DFT results

Crystal	Symmetry	Case	Functional	Remark	Result
Cu2Sb3	#167	(10-11) surface plane, thickness t = 11.2 Å	HSE06	-	density of states within about 0.2 eV of the Fermi level 0.320 states/eV per atom
Cu3Ni2Pt	#166	-	EAM (force field)	without LO-TO splitting	highest zone-center phonon frequency 295 cm-1
Be2MgS3	#9	(010) surface plane, thickness t = 10.9 Å	HSE06	-	calculated band gap 4.37 eV
Pt3TeSe5	#146	-	rVV10	without LO-TO splitting	highest zone-center phonon frequency 197 cm-1